the gas-phase dissociative electron attachment e⁻ + Te(OiPr)2 → Te(OiPr)⁻ + OiPr / ωB97M-V//ωB97X-D3(BJ) (remark: not checked against measurements) / thermodynamic threshold (T = 0 K): 0.54 eV
the gas-phase ligand exchange Ti(C2H5)2F2 + Zn(C2H5)2 → Ti(C2H5)3F + Zn(C2H5)F / ωB97X-D3(BJ) / d(Ti-F) for the reacting bond of reactant 1: 1.77 Å / Ti–F Mayer bond order in the first reactant (reacting bond): 0.94 / q_Hirshfeld(Ti) in the first reactant: 0.63 e / R_Zn–C (reacting bond in reactant 2): 1.96 Å / BO_Mayer(Zn–C) of the reacting bond in reactant 2: 0.97 / Hirshfeld charge on Zn in the second reactant: 0.48 e
wurtzite gallium nitride [P6₃mc], As–Ga complex (As_N–Gaᵢ), most stable configuration of each charge state / DD-r2SCAN (remark: not checked against measurements) / minimum eigenvalue of the elastic dipole tensor P(q = +1), electron chemical potential at the VBM (positive for a defect that expands the host): 40.9 eV / intermediate principal component of the defect elastic dipole in charge state +1, Fermi energy at the valence-band maximum, positive for a defect that expands the host: 43.8 eV / largest eigenvalue of the defect force-dipole tensor at charge +1, with the Fermi level at the valence band edge (positive when the defect expands the lattice): 60.7 eV
hafnium nitride (HfN) [Fm3̄m], bound He–vacancy pair, with the vacancy on the Hf site,, He adjacent to 6 N / r2SCAN+rVV10 on rescaled r2SCAN geometries (remark: not checked against measurements) / binding energy of interstitial helium to the vacancy excluding ZPE (positive for attraction): 3.67 eV / He–vacancy binding energy (relative to interstitial He, positive for attraction, with r2SCAN ZPE correction): 3.71 eV
cubic scandium oxide [Ia3̄], Al–vacancy complex (Al_Sc–V_O), q = +2, 6-fold coordinated Sc site, host Sc–O bond lengths 2.08–2.16 Å / r2SCAN meta-GGA (remark: such values missed their lab check, which had only other elements) / initial-state Sc 2p core-level binding-energy shift relative to the perfect crystal (single atom 2.8 Å from the defect center, lower value of the 2 inequivalent sites at that distance): 0.36 eV / initial-state chemical shift of the scandium 2p binding energy, referenced to the perfect lattice, for the atom with the higher value of 2 distinct kinds lying 2.8 Å from the centre of the defect: 0.44 eV / initial-state Sc 2p core-level shift ΔE_B with respect to the perfect crystal for the atom at 3.2 Å from the defect centre: 0.37 eV / initial-state Sc 2p core-level shift ΔE_B with respect to the perfect crystal for the atom at 3.5 Å from the defect centre: 0.49 eV / ΔE_B(Sc 2p) relative to the perfect crystal (initial state, mean of 2 atoms 3.6 Å from the defect centre): 0.60 eV
hydroxylated monoclinic HfO2(001), with 7.6 bridging OH per nm², reaction O-H* + SiH(NMe2)3 → O-SiH(NMe2)2* + HNMe2 (first ligand exchange), 1.06 nm² cell / r2SCAN+rVV10 (remark: this method missed its lab check on barriers) / reaction barrier with respect to the adsorbed initial state: 0.21 eV / transition-state energy relative to the separated reactants: -0.93 eV / back-reaction barrier from the surface-bound products: 0.19 eV
a-In–Ga–Zn–O with cation ratio In:Ga:Zn = 2:1:3, O atom (bonded to 1 In, 1 Ga and 1 Zn; 3.31 Å from the defect) at an O vacancy (charge 0; the missing O was bonded to 1 Ga and 2 Zn; nearest metals Ga at 1.4 Å, Zn at 1.5 Å, Zn at 2.1 Å, Zn at 3.1 Å and In at 3.5 Å) / r2SCAN meta-GGA (remark: not checked against measurements; a learned potential made the glass; with the core hole its sign may differ) / ΔE_B(O 1s, initial state) with respect to the pristine-film O average: -0.20 eV / initial-state O 1s core-level binding energy shift relative to the same atom in the defect-free structure: 0.02 eV
C [Fd-3m], V migration by the interstitial mechanism, path: the lowest for long-range travel, charge +1 / r2SCAN meta-GGA / diffusion barrier: 3.05 eV
ZnO (hexagonal, P63mc) with 2.78% Ce occupancy on the Zn site (1.2×10²¹ cm⁻³), supercell with periodic neutral dopants, lattice constants from r2SCAN for the undoped host, m site, no spin-orbit / HSE06 on r2SCAN geometries (remark: this method missed its lab check; another form is close in energy, and other methods may prefer it) / calculated E_g(doped) − E_g(undoped), taken between host-like band edges: -0.007 eV
Ir(EtCp)(cod) adsorbed on Ir(211) precovered with 7.7 O per nm², 1.82 nm² cell, cod: 1,5-cyclooctadiene / optB88-vdW//rev-vdW-DF2 (remark: the same calculation in rev-vdW-DF2 missed its lab check on clean surfaces; an adsorbate's ring lies on the surface, and has nearly left its metal; it binds differently on the clean surface) / adsorption energy difference from the bare surface (positive if weaker): 1.55 eV
wurtzite ZnO [P63mc], Os on Zn's site, charge +3, spin 1/2, about Cs symmetry, nucleus: O with 1 Os at 1.85 Å and 3 Zn at 2.12 to 2.19 Å, 1.85 Å from the atom with the most spin, mean of 2 alike / PBEsol on HSE06 geometries / isotropic hyperfine interaction with the oxygen-17 nucleus: -1.29 MHz / ¹⁷O anisotropic hfi parameter (A∥ − a)/2: -5.88 MHz / ¹⁷O quadrupolar coupling constant C_Q: 5.63 MHz / spin density integrated over the atom's Voronoi cell: 0.031 electrons
diamond cubic Si [Fd-3m], Al on Si's site next to Al on Si's site, net spin 0 μB at charge 0 and 1 μB at charge -1 / r2SCAN + one-dimensional multiphonon theory with HSE06 coupling (remark: such values missed their lab check badly, and real capture can be far faster) / direct non-radiative multiphonon capture cross-section for electrons at 300 K, defect initially in charge state 0: 7.4e-18 cm²